Calculated properties

Task: estimate the r²SCAN result for a hydroxyl's H at interstitial H (charge -1; with two electrons trapped on metals) in InGaZnO₄ with an amorphous structure (remark: such values missed their lab check, which had only other elements; a learned potential made the glass; some sites may ionize in a larger cell; some sites aren't minima in HSE06; most sites include a lasting rearrangement of the glass; most sites are probably less stable than at charge +1).
Answer: size of the quadrupole coupling C_Q of ²H (mean over the 7 sites where its O is bonded to 1 Ga and 1 Zn) 0.216 MHz, size of the quadrupole coupling C_Q of ²H (mean over the 3 sites where its O is bonded to 1 Ga and 2 Zn) 0.257 MHz, size of the quadrupole coupling C_Q of ²H (mean over the 5 sites where its O is bonded to 2 In and 1 Zn) 0.245 MHz, size of the quadrupole coupling C_Q of ²H (mean over the 11 sites where its O is bonded to 1 In and 1 Ga) 0.239 MHz, size of the quadrupole coupling C_Q of ²H (mean over the 5 sites where its O is bonded to 1 In, 1 Ga and 1 Zn) 0.228 MHz and size of the quadrupole coupling C_Q of ²H (mean over the 3 sites where its O is bonded to 1 In and 1 Zn) 0.248 MHz